rVV10 predicts that Nb2MoWS8 in Pmm2 has a lowest q = 0 optical phonon frequency ν_opt (minus sign if imaginary) of 22.81 cm⁻¹.
DFT (PBEsol) gives InScAl2N4 in P3m1 a lowest q = 0 optical phonon frequency ν_opt (minus sign if imaginary) of 74.26 cm⁻¹, an average ε∞ of 5.980 and a mean long-wavelength refractive index of 2.445.